Computed values

crystal  symmetry  system  theory  isotropic ¹¹B hyperfine coupling a [MHz]  axial ¹¹B hyperfine coupling b (A∥ = a + 2b) [MHz]  quadrupole coupling eQVzz/h of ¹¹B [MHz]  net spin on the atom (in its Voronoi cell) [electrons]
BN (boron nitride)  F-43m, no. 216  Fe_B center, charge 0, spin 5/2, about Td symmetry, nucleus: B with 4 N at 1.56 Å, 3.61 Å from the atom with the most spin, mean of 6 alike  DD-PBE0 on HSE06 geometries  -0.02  0.53  -0.04  0.000